Computed values

crystal	space group	case	method	calculated band gap [eV]	measured
ordered PtGe₀.₅Sn₀.₅	Amm2	-	DFT-PBEsol	0.00	-
ordered BaIn₁.₅Ga₀.₅O₄	P3	-	LDA+U	1.73	-
Ru₃Ge	Fm3̄m	constrained to the Co₃Ge lattice	WC	0.00	-
Fe₃Sn	P6₃/mmc	(101̄0) in-plane biaxial strain of +1%, no out-of-plane cell relaxation	DFT-HSE06	0.00	-
Ba₂ZnAl	Imm2	-0.75% (100) biaxial strain	DFT-PBEsol	0.00	-
ZrSnSSe₃	Cm	(100) in-plane biaxial strain of +1.6%, no out-of-plane cell relaxation	DFT (LDA)	0.00	-
Tl₂GeSe₃	P1̄	-	DFT-HSE06	1.78	band gap = 1.7 eV (triclinic)
Wadsley–Roth Nb₁₂WO₃₃	-	-0.5% (100) biaxial strain	DFT-HSE06	3.54	-
GeSiCSn	I212121	-1% uniaxial strain along [010]	evGW@r²SCAN	0.81	-
PbSnSb2O8	C2/m	-	QSGW	3.72	-
ordered BaAl₀.₅Ga₀.₅SnH	P3m1	uniaxial ε_[0001] = +2.25%, ε⊥ = 0	GLLB-SC	0.68	-
MgPtNiIn	F4̄3m	-	DFT-PBEsol	0.00	-
V8Zn	I4/mmm	+0.5% uniaxial strain along [100]	DFT-PBEsol	0.00	-
SnPtS2Se2	Pm	-	GW (G0W0 from r²SCAN)	1.15	-
S	Cmcm	under 6 GPa	HSE06+D3	1.23	S (Fddd) at ambient pressure: band gap = 2.6 eV (300 K)
B2 TiRu	-	-	HISS	0.00	band gap = 0 eV (B2, a metal, no gap)